Simulation summary

Formula & System & Functional & Remark & ¹¹⁵In C_Q [MHz] \\
\hline
low-density amorphous structure of InGaZnO$_{4}$ at 5.24 grams per cubic centimetre & In atom (bonded to 5 O; 3.74 Å from the defect) at an O vacancy (charge 0; the missing O was bonded to 2 Ga and 1 Zn; nearest metals Ga at 1.6 Å, Ga at 1.7 Å, Zn at 2.6 Å, Ga at 3.3 Å and Zn at 3.5 Å) & LAK on r²SCAN geometries & such values missed their lab check, which had only other elements; a learned potential made the glass & -335 \\